Simulation summary

Crystal	Symmetry	lab value	Method	Remark	Result
SrCo2NbN3	P21/c	-	r2SCAN	-	maximum local moment m_max 1.33 μB; net magnetization 0.00 T; absolute value of the spin polarization at EF 0.00 %; min(E_non-FM) − EFM -20 meV per magnetic atom
Na2GeIrO6	No. 14	-	r2SCAN	-	maximum local moment m_max 1.01 μB; net magnetization 0.00 T; min(E_non-FM) − EFM -93 meV per magnetic atom
Pt3AgO	R-3m	-	r2SCAN	the magnetic order is undecided	maximum local moment m_max 0.48 μB; net magnetization 0.00 T; absolute value of the spin polarization at EF 0.00 %; min(E_non-FM) − EFM -2 meV per magnetic atom
RbCr3O8	P-3	-	r2SCAN	the magnetic order is undecided	maximum local moment m_max 2.24 μB; net magnetization 0.19 T; min(E_non-FM) − EFM 0.0 meV per magnetic atom
Hf2Zr2Mn6InGa	P2	-	r2SCAN	-	maximum local moment m_max 3.41 μB; net magnetization 0.00 T; absolute value of the spin polarization at EF 3 %; min(E_non-FM) − EFM -49 meV per magnetic atom
lanthanum copper oxide (LaCu7O12)	No. 204	-	r²SCAN+U	-	maximum local moment m_max 0.84 μB; net magnetization 0.00 T; min(E_non-FM) − EFM -217 meV per magnetic atom
Y3Fe5O12	Ia-3d	ordered moment = 3.75 μB (garnet, for Fe, octahedral (a) site, polarized neutron diffraction), saturation magnetisation = 0.175 T (garnet, 300 K)	r²SCAN+U	-	maximum local moment m_max 3.98 μB; net magnetization 0.24 T; min(E_non-FM) − EFM -191 meV per magnetic atom
silver vanadium fluoride (AgVF5)	No. 15	-	r²SCAN+U	the magnetic order is undecided	maximum local moment m_max 0.77 μB; net magnetization 0.00 T; min(E_non-FM) − EFM -1 meV per magnetic atom
Co-Rh-Be-Al compound Co2Rh4Be3Al2	No. 139	-	r2SCAN	the magnetic order is undecided	maximum local moment m_max 1.95 μB; net magnetization 0.00 T; absolute value of the spin polarization at EF 0.00 %; min(E_non-FM) − EFM -2.8 meV per magnetic atom
manganese molybdenum nitride (Mn3MoN4)	No. 164	-	r2SCAN	-	maximum local moment m_max 3.94 μB; net magnetization 0.00 T; absolute value of the spin polarization at EF 0.00 %; min(E_non-FM) − EFM -161 meV per magnetic atom
TaVSbTe6	No. 147	-	r²SCAN+rVV10	the magnetic order is undecided	maximum local moment m_max 1.98 μB; net magnetization 0.00 T; absolute value of the spin polarization at EF 0.00 %; min(E_non-FM) − EFM -3 meV per magnetic atom
manganese tungsten oxide (Mn2WO5)	No. 61	-	r²SCAN+U	-	maximum local moment m_max 4.14 μB; net magnetization 0.00 T; min(E_non-FM) − EFM -18 meV per magnetic atom